First-principles data

[r2SCAN] GePN3 in P2_1, at 600 K: median mean free path (MFP) of heat-conducting phonons = 130 nm, median v_g (heat carriers) = 4.7 km s⁻¹, median relaxation time of heat-carrying phonons = 24 ps
[r2SCAN] Y2SiO5 in P2_1/c, at 300 K: median mean free path (MFP) of heat-conducting phonons = 11 nm, median v_g (heat carriers) = 3.4 km s⁻¹, median relaxation time of heat-carrying phonons = 3.8 ps
[r2SCAN] Na2Fe2OSe2 in I4/mmm, at 300 K: median mean free path (MFP) of heat-conducting phonons = 17 nm, median v_g (heat carriers) = 2.5 km s⁻¹, median relaxation time of heat-carrying phonons = 6.0 ps
[r2SCAN] tetragonal Lu2Ge2O7, at 600 K: median mean free path (MFP) of heat-conducting phonons = 23 nm, median v_g (heat carriers) = 2.6 km s⁻¹, median relaxation time of heat-carrying phonons = 7.1 ps
[r2SCAN+U] FeIn(BO3)2 in R-3, at 300 K: median mean free path (MFP) of heat-conducting phonons = 61 nm, median v_g (heat carriers) = 3.8 km s⁻¹, median relaxation time of heat-carrying phonons = 13 ps
[r2SCAN] SrRuN3 in P2/m, at 600 K: median mean free path (MFP) of heat-conducting phonons = 7.5 nm, median v_g (heat carriers) = 2.6 km s⁻¹, median relaxation time of heat-carrying phonons = 2.5 ps
[r2SCAN+rVV10] W3MoTe6Se2 in P-6m2, at 600 K: median mean free path (MFP) of heat-conducting phonons = 65 nm, median v_g (heat carriers) = 2.3 km s⁻¹, median relaxation time of heat-carrying phonons = 24 ps
[r2SCAN+U] K2Mn3V2O8(CO3) in P6_3/m, at 300 K: median mean free path (MFP) of heat-conducting phonons = 19 nm, median v_g (heat carriers) = 2.8 km s⁻¹, median relaxation time of heat-carrying phonons = 6.0 ps
[r2SCAN+rVV10] Mo2TeSe3 in P3m1, at 600 K: median mean free path (MFP) of heat-conducting phonons = 53 nm, median v_g (heat carriers) = 2.6 km s⁻¹, median relaxation time of heat-carrying phonons = 16 ps
[r2SCAN] Hf3SnO8 in P2, at 300 K: median mean free path (MFP) of heat-conducting phonons = 58 nm, median v_g (heat carriers) = 2.7 km s⁻¹, median relaxation time of heat-carrying phonons = 19 ps
[r2SCAN] Na5Co2S4Br in I4mm, at 300 K: median mean free path (MFP) of heat-conducting phonons = 14 nm, median v_g (heat carriers) = 2.3 km s⁻¹, median relaxation time of heat-carrying phonons = 5.5 ps
[r2SCAN+U] BaCoO2 in P3_121, at 300 K: median mean free path (MFP) of heat-conducting phonons = 39 nm, median v_g (heat carriers) = 2.2 km s⁻¹, median relaxation time of heat-carrying phonons = 17 ps
[r2SCAN] orthorhombic perovskite NaMgF3, at 300 K: median mean free path (MFP) of heat-conducting phonons = 8.4 nm, median v_g (heat carriers) = 3.2 km s⁻¹, median relaxation time of heat-carrying phonons = 2.6 ps
[r2SCAN] skutterudite CoAs3 in Im-3, at 600 K: median mean free path (MFP) of heat-conducting phonons = 79 nm, median v_g (heat carriers) = 3.2 km s⁻¹, median relaxation time of heat-carrying phonons = 21 ps
[r2SCAN] SrSn(PO4)2 in C2/c, at 300 K: median mean free path (MFP) of heat-conducting phonons = 26 nm, median v_g (heat carriers) = 2.9 km s⁻¹, median relaxation time of heat-carrying phonons = 7.9 ps
[r2SCAN+rVV10] rock-salt PbTe in Fm-3m, at 300 K: median mean free path (MFP) of heat-conducting phonons = 5.0 nm, median v_g (heat carriers) = 1.5 km s⁻¹, median relaxation time of heat-carrying phonons = 3.2 ps
[r2SCAN+rVV10] RbKHg2As2 in P-3m1, at 300 K: median mean free path (MFP) of heat-conducting phonons = 17 nm, median v_g (heat carriers) = 1.6 km s⁻¹, median relaxation time of heat-carrying phonons = 8.4 ps
[r2SCAN] Al3O3N in R-3m, at 600 K: median mean free path (MFP) of heat-conducting phonons = 36 nm, median v_g (heat carriers) = 6.4 km s⁻¹, median relaxation time of heat-carrying phonons = 5.0 ps
[r2SCAN+rVV10] BaGaAlSe4 in P4/nbm, at 300 K: median mean free path (MFP) of heat-conducting phonons = 21 nm, median v_g (heat carriers) = 1.8 km s⁻¹, median relaxation time of heat-carrying phonons = 12 ps
[r2SCAN] Gd3GaO6 in Cmc2_1, at 600 K: median mean free path (MFP) of heat-conducting phonons = 28 nm, median v_g (heat carriers) = 2.6 km s⁻¹, median relaxation time of heat-carrying phonons = 8.7 ps
[r2SCAN] Cu3(AsO4)2 in P-1, at 300 K: median mean free path (MFP) of heat-conducting phonons = 31 nm, median v_g (heat carriers) = 2.8 km s⁻¹, median relaxation time of heat-carrying phonons = 11 ps
[r2SCAN] α-Zr in P63/mmc, at 600 K: median mean free path (MFP) of heat-conducting phonons = 7.8 nm, median v_g (heat carriers) = 2.5 km s⁻¹, median relaxation time of heat-carrying phonons = 2.9 ps
[r2SCAN] ScNbO4 in Pnc2, at 600 K: median mean free path (MFP) of heat-conducting phonons = 13 nm, median v_g (heat carriers) = 3.5 km s⁻¹, median relaxation time of heat-carrying phonons = 3.0 ps
[r2SCAN] CoB in Pnma, at 300 K: median mean free path (MFP) of heat-conducting phonons = 45 nm, median v_g (heat carriers) = 4.0 km s⁻¹, median relaxation time of heat-carrying phonons = 12 ps